## Sr2YRh4Sb3 in P-4m2, tetragonal
MS-PBEl results
remark: doubtful: the average over energy may be far from the value at the Fermi level itself, and can even change the other way
DOS within ~0.4 eV of EF: 0.641 states/eV per atom

## MoSTe in Pmmn, orthorhombic, 2D slab, thickness 1 layer
HSE06+D3 results
calculated band gap Eg: 1.7 eV

## RuRh8, (100) slab, roughly 8 Å in thickness, a {110} face of the cubic parent, outermost rhodium substituted with cobalt
DFT-HSE06 results
magnetic moment: 1.1 μ_B/atom

## WMo2S5Te in P3m1, neutral W-on-Mo antisite (next to 3 S and 3 Te), 36-atom cell
SG4 results
calculated energy gap between occupied and unoccupied states: 0.070 eV

## Ni5As in C2/m, (110) surface, 8.1 Å film
LDA (VWN) results
DOS within ~0.2 eV of EF: 1.509 states/eV per atom

## NaAgC2N2 in R-3m, rhombohedral, Cd substitutional on Ag, 1 of 4 replaced
MN15-L results
remark: doubtful
net spin magnetisation per cell: 1 μB

## Sn2Si5CGe6 in P1, In substituting for Sn (site 1 of 2), 1 in 6
DFT-r2SCAN results
unit cell dimension a: 5.557 Å
unit cell dimension b: 6.718 Å
lattice constant c: 8.768 Å
average distance from the dopant site to its nearest neighbor: 2.293 Å
relative change in volume per atom: 0.003 %

## SrAuCuGe2 in I-4m2, tetragonal
PET-OMat-S (machine-learned potential) results
remark: without LO-TO splitting
ω_max(Γ): 199 cm-1

## mercury telluride in P3221, trigonal, Bi substitutional on Hg, 1 of 12 replaced
MACE-MPA-0 (machine-learned potential) results
energy of substitution: -0.1 eV

## Mg5ZnGa4(110) surface in P4/mmm, tetragonal, slab thickness = 7.0 Å
DFT (LDA) results
remark: doubtful
DOS within ~0.2 eV of EF: 0.382 states/eV per atom

## LiCaAs(001) surface in P4/nmm, tetragonal, slab thickness = 13.7 Å
DFT-PBEsol results
E_vac − E_VBM: 2.6 eV

## Zr3TaSi2(110) surface in Fmm2, orthorhombic, slab thickness = 11.3 Å
rMS-RPBEl results
DOS within ~0.2 eV of EF: 0.703 states/eV per atom